Simulation summary

According to r²SCAN+rVV10, a Si atom (bonded to 2 H and 2 N, and to 2 Ni of the surface) of intact adsorbed SiH2(NHtBu)2 on clean NiSi(010) (Pnma setting, b the shortest axis) (coverage 0.44 per nm²) (remark: the thin slab distorts; the surface is metastable, as it has a lower form) has a shortest bond length Si-H of 1.61 Å, a longest bond length Si-H of 1.68 Å, a shortest bond length Si-N of 1.70 Å, a longest bond length Si-N of 1.89 Å, a shortest bond length Si-Ni (to the surface) of 2.24 Å and a longest bond length Si-Ni (to the surface) of 2.32 Å.